Simulation summary

PBEsol predicts that ordered FeRh$_2$In$_{0.5}$Ga$_{0.5}$ (space group P4/mmm) has a net moment of 1.04 μB/atom.
r2SCAN+D3(BJ) gives Ti$_2$SnSe$_6$ (space group P$\bar{3}$1m) an energy of formation of -0.95 eV/atom.
r²SCAN predicts that ReO$_3$ (rhenium trioxide) (space group P6/mmm) has a density of states within about 0.2 eV of the Fermi level of 0.192 states/eV per atom and a mean Fermi velocity of 7.595 10⁵ m/s.
r²SCAN predicts that Cu$_4$Zn$_3$ (space group Immm) (at 2.5 gigapascals) has a longest distance from Zn to its first shell of neighbours of 2.671 Å and a change in volume of -1.735 %.
HSE06+D3 predicts that C$_{16}$H$_{10}$HgN$_4$S$_4$ (space group C2) ((001)-plane biaxial strain: -0.8%) has a calculated band gap of 3.56 eV.
PET-OMat-S (machine-learned potential) gives Ru$_5$Au (space group P4/mmm) (remark: without LO-TO splitting) a top optical phonon of 228 cm-1.
LDA predicts that ThMn2Si2 (space group I4/mmm) (spins up-up-down) has a net moment of 0.22 μB/atom.
r²SCAN gives Zr$_4$HfSiN$_2$ (space group P$\bar{6}$m2) a density of states within about 0.2 eV of the Fermi level of 0.568 states/eV per atom.
r2SCAN+SOC predicts that Sc$_5$As$_4$S (space group I4/mmm) has a calculated band gap of 0.00 eV.
PBEsol gives Ba$_2$HfSTe$_2$Se (space group Immm) ((010)-plane biaxial strain: +0.8%) an energy relative to the unstrained cell of 1.147 meV/atom and a mean in-plane stress, positive in tension of 0.844 GPa.
HSE06+D3 gives CH4N2O (space group Pnma) a density of 1.528 g/cm³, a mean distance to the nearest neighbour of 1.074 Å, a lattice constant a of 7.606 Å, a lattice constant b of 7.105 Å, a lattice constant c of 4.832 Å and a mean distance from the O site to its first shell of neighbours of 1.259 Å.
GFN1-xTB (tight binding) gives ordered In$_{0.5}$Al$_{3.5}$NP$_3$ (space group Pmm2) (under uniaxial strain of -2.4% in the [010] direction) a volume of 19.8 Å³/atom.